Calculations on TiPd<sub>8</sub>Sb<sub>2</sub> in Immm, orthorhombic with r2SCAN meta-GGA yield a number of 3d electrons per titanium atom in filled states of 2.6, an occupied Ti 3d band center relative to the Fermi level of -2.70 eV, a number of 4d electrons per palladium atom in filled states of 9.3, an occupied Pd 4d band center relative to the Fermi level of -3.37 eV, a number of 5s electrons per antimony atom in filled states of 1.6 and an occupied Sb 5s band center relative to the Fermi level of -10.44 eV.

Calculations on AmCm<sub>3</sub>V<sub>4</sub>O<sub>16</sub> in C222, orthorhombic with r2SCAN meta-GGA yield a number of 6d electrons per americium atom in filled states of 1.1, a VBM-referenced center of mass of the occupied Am 6d partial DOS of -4.60 eV, a number of 5f electrons per americium atom in filled states of 6.1, a VBM-referenced center of mass of the occupied Am 5f partial DOS of -0.58 eV, a Cm 6d orbital occupancy per atom of 1.1 and a centre of the filled Cm 6d band with respect to the valence band maximum of -4.54 eV.

With r2SCAN+U+rVV10, we obtain for NH<sub>4</sub>VO(PO<sub>4</sub>)·H<sub>2</sub>O in P2<sub>1</sub>, monoclinic a number of 3p electrons per phosphorus atom in filled states of 1.1, a VBM-referenced center of mass of the occupied P 3p partial DOS of -6.00 eV, a number of 2p electrons per oxygen atom in filled states of 5.0 and a VBM-referenced center of mass of the occupied O 2p partial DOS of -4.07 eV.

With r2SCAN+U, we obtain for Fe<sub>3</sub>Sb(PO<sub>4</sub>)<sub>6</sub> in R3, rhombohedral a number of 3d electrons per iron atom in filled states of 5.6, an occupied Fe 3d band center relative to the Fermi level of -5.65 eV, a number of 5s electrons per antimony atom in filled states of 0.6, an occupied Sb 5s band center relative to the Fermi level of -10.58 eV, a number of 5p electrons per antimony atom in filled states of 1.1 and an occupied Sb 5p band center relative to the Fermi level of -7.17 eV.

With r2SCAN+rVV10, we obtain for IrV<sub>5</sub>Te<sub>12</sub> in Cm, monoclinic a number of 5p electrons per tellurium atom in filled states of 4.3 and an occupied Te 5p band center relative to the Fermi level of -2.86 eV.

With r2SCAN meta-GGA, we obtain for Na<sub>15</sub>SnGe<sub>8</sub>P in Cmcm, orthorhombic a number of 4p electrons per germanium atom in filled states of 3.0, a number of 3p electrons per phosphorus atom in filled states of 4.8 and a VBM-referenced center of mass of the occupied P 3p partial DOS of -1.68 eV.

With r2SCAN meta-GGA, we obtain for VCrRuSi in F-43m, cubic a number of 3d electrons per vanadium atom in filled states of 3.8, an occupied V 3d band center relative to the Fermi level of -2.68 eV, a number of 3d electrons per chromium atom in filled states of 5.3, an occupied Cr 3d band center relative to the Fermi level of -2.12 eV, a number of 4d electrons per ruthenium atom in filled states of 7.4 and an occupied Ru 4d band center relative to the Fermi level of -3.58 eV.

With r2SCAN+U, we obtain for Ag<sub>3</sub>Ni(PO<sub>4</sub>)<sub>2</sub> in C2/m, monoclinic a number of 4d electrons per silver atom in filled states of 9.8, an occupied Ag 4d band center relative to the Fermi level of -2.01 eV, a number of 3d electrons per nickel atom in filled states of 8.2, an occupied Ni 3d band center relative to the Fermi level of -3.16 eV, a number of 3p electrons per phosphorus atom in filled states of 1.1 and an occupied P 3p band center relative to the Fermi level of -6.05 eV.